Calculated properties

* interstitial H near the interface of amorphous HfO2 on monolayer WSe2, 0.4 Å into the monolayer WSe2 from interface 2, bonded to 1 O at charge +1, bonded to 2 Hf at charge -1: TASK (remark: one site in one model; one charge is only metastable; its depth differs with its charge; the same calculation in HSE06 missed its lab check) ε(+1/-1) − E_VBM (monolayer WSe₂) 1.77 eV